DFT results

compound	case	method	remark	IR intensity per cell with the field normal to the surface [km/mol]
α-cristobalite SiO2(101) with 4.9 single silanols per nm²	band of the Si-O stretch of O bonded to Ru and Si (mixed with the motion of the slab's own bonds; one mode per cell) at the reacting site after the step O-H* + RuCp2 → O-Ru(C5H5)* + CpH, 1.6 nm² cell	rev-vdW-DF2	not checked against measurements; the product may have lower forms	220
otherwise H-covered Si(110)	band of the Si-H stretch of SiH2 bonded to Ge and Si (2 modes per cell) at the reacting site after the step Si2H6(g) → Si2H5* + H* (at two bonded surface atoms (bare Ge and bare Ge)), 1.3 nm² cell	PBEsol	not checked against measurements; the product may have lower forms	6.6